Pb₂CaSbBr₂Cl (space group #123) was studied in rev-vdW-DF2, where its second-order elastic constant C33 equals 69.03 GPa, its second-order elastic constant C44 equals 8.53 GPa, its ν (Hill average) equals 0.312, its longitudinal acoustic velocity (polycrystalline average) equals 3.071 km s⁻¹, its transverse wave speed c_T in a polycrystalline solid equals 1.604 km s⁻¹ and its θ_D from elastic constants equals 163.2 K.